First-principles data

With transition-state theory on r2SCAN+rVV10, we obtain for the reaction RuCp2 → C10H9Ru* + H* (by C-H scission; RuCp2 = bis(cyclopentadienyl)ruthenium) at a full inhibitor layer of bis(dimethylamino)dimethylsilane (bound by SiMe2(NMe2)2 → SiC6H17N2* + ½ H2; 1.9 per nm²) on bare Ru(0001) (1.57 nm² cell, gas at 10 Pa) (remark: not checked against measurements; an unconfirmed saddle; the inhibitors move aside, over an unknown barrier; with estimated vibrations) an Arrhenius activation energy for reaction from the adsorbed state (250 °C) of 1.13 eV, a log10 of the first-order pre-exponential factor for reaction of the adsorbed species in s⁻¹ at 250 °C of 12.1, a lg(k/s⁻¹) for the reaction starting from the adsorbed state, 250 °C of 1.2, a log10 kr (reverse reaction, kr in s⁻¹) at 250 °C of 6.3 and a log10 of the probability of reaction per gas-surface collision at 250 °C of -8.7.

Calculations on the reaction [C3H8Si]H* + RuO4 → [C3H8Si]ORuO2(OH)* at a full inhibitor layer of (dimethylamino)trimethylsilane (bound by SiMe3(NMe2) + H* → SiC3H9* + C2H7N; 0.7 per nm²) on SiOCH, modeled as methylated amorphous SiO2 with 2.8 Si-CH3 and 1.4 OH per nm² (in-plane cell area 1.45 nm², pressure of the gas 10 Pa) with transition-state theory on r2SCAN+rVV10 (remark: not checked against measurements; an unconfirmed saddle; one patch of a glass that a learned potential made; the slab may have a lower form; with estimated vibrations) yield an Arrhenius activation energy for reaction from the adsorbed state (250 °C) of 1.24 eV, a log10 of the first-order pre-exponential factor for reaction of the adsorbed species in s⁻¹ at 250 °C of 11.7, a lg(k/s⁻¹) for the reaction starting from the adsorbed state, 250 °C of -0.2, a log10 kr (reverse reaction, kr in s⁻¹) at 250 °C of -1.1 and a log10 of the gross forward rate per site in s⁻¹ at 250 °C, not corrected for the reverse reaction of -6.7.

Calculations on the reaction Ru(tmm)(CO)3 → Ru(tmm)(CO)2* + CO* (Ru(tmm)(CO)3 = tricarbonyl(trimethylenemethane)ruthenium) at a full inhibitor layer of butanethiol (bound by BuSH → C4H9* + S* + ½ H2; 2.7 per nm²), less one molecule per cell, on clean W(110) surface (in-plane cell area 1.48 nm², pressure of the gas 10 Pa) with transition-state theory on optB88-vdW//r2SCAN+rVV10 (remark: not checked against measurements; an unconfirmed saddle; the inhibitors move aside, over an unknown barrier; with estimated vibrations) yield an Arrhenius activation energy for reaction from the adsorbed state (250 °C) of 0.99 eV, a lg(k/s⁻¹) for the reaction starting from the adsorbed state, 250 °C of 3.5, a log10 kr (reverse reaction, kr in s⁻¹) at 250 °C of 5.4 and a log10 of the gross forward rate per site in s⁻¹ at 250 °C, not corrected for the reverse reaction of 3.4.

With transition-state theory on optB88-vdW//r2SCAN+rVV10, we obtain for the reaction N-H* + MoCl5 → N-MoCl4* + HCl at a full inhibitor layer of benzenethiol (bound by PhSH + NH2* → C6H5S* + NH3; 3.4 per nm²), less one molecule per cell, on amorphous Si3N4 with 4.3 NH2 and 4.3 NH per nm² (1.16 nm² cell, gas at 10 Pa) (remark: not checked against measurements; from a constrained structure, not a true saddle; its edge-sharing tetrahedra may be unusually reactive; one patch of a glass that a learned potential made; the slab has a lower form; with estimated vibrations) an Arrhenius activation energy for reaction from the adsorbed state (400 °C) of 0.53 eV, a lg(k/s⁻¹) for the reaction starting from the adsorbed state, 400 °C of 9.2 and a log10 of the probability of reaction per gas-surface collision at 400 °C of -0.2.

Calculations on the reaction C2H3O2* + H2 → AcOH + H* at a full inhibitor layer of acetic acid (bound by AcOH + OH* → C2H3O2* + H2O; 5.4 per nm²) on amorphous Al2O3 with 7.2 OH per nm² (1.11 nm² cell, gas at 10 Pa) with transition-state theory on optB88-vdW//r2SCAN+rVV10 (remark: r2SCAN+rVV10 missed its lab check on layers' densities and losses; one patch of a glass that a learned potential made; the reference surface relaxed to a lower form; the slab has a lower form) yield an Arrhenius activation energy for reaction from the adsorbed state (250 °C) of 1.42 eV, a lg(k/s⁻¹) for the reaction starting from the adsorbed state, 250 °C of -3.4, a −kB d ln k_des/d(1/T) of the gaseous product at 250 °C of 0.58 eV, a log10 of the desorption rate constant of the gaseous product in s⁻¹ at 250 °C of 12.5 and a log10 of the probability of reaction per gas-surface collision at 250 °C of -16.9.

Calculations on the reaction [C4H7O]* + Ru(EtCp)(dmpd) → dmpd* + [C4H7O]Ru(EtCp)* (Ru(EtCp)(dmpd) = (2,4-dimethylpentadienyl)(ethylcyclopentadienyl)ruthenium) at a full inhibitor layer of butanal (bound by butanal → C4H7O* + ½ H2; 5.6 per nm²) on pristine (100) surface of TiN (in-plane cell area 1.78 nm², pressure of the gas 10 Pa) with transition-state theory on optB88-vdW//r2SCAN+rVV10 (remark: not checked against measurements; from a constrained structure, not a true saddle; with estimated vibrations) yield an Arrhenius activation energy for reaction from the adsorbed state (250 °C) of 6.18 eV, a lg(k/s⁻¹) for the reaction starting from the adsorbed state, 250 °C of -45.9 and a log10 of the probability of reaction per gas-surface collision at 250 °C of -57.7.

Calculations on the reaction Hf(NMe2)4 → HfC8H24N4(H)* (in which the surface's O-H bond parts, with what it took from the surface in brackets; Hf(NMe2)4 = tetrakis(dimethylamido)hafnium) at a full inhibitor layer of hexamethyldisilazane (bound by SiMe3(NHSiMe3) + H* → SiC3H9* + SiC3H11N; 2.5 per nm²) on amorphous HfO2 with 6.7 OH per nm² (1.19 nm² cell, gas at 10 Pa) with transition-state theory on HSE06-D3(BJ)//r2SCAN+rVV10 (remark: not checked against measurements; one patch of a glass that a learned potential made; with estimated vibrations) yield an Arrhenius activation energy for reaction from the adsorbed state (250 °C) of 0.36 eV, a lg(k/s⁻¹) for the reaction starting from the adsorbed state, 250 °C of 7.3 and a log10 of the gross forward rate per site in s⁻¹ at 250 °C, not corrected for the reverse reaction of -2.2.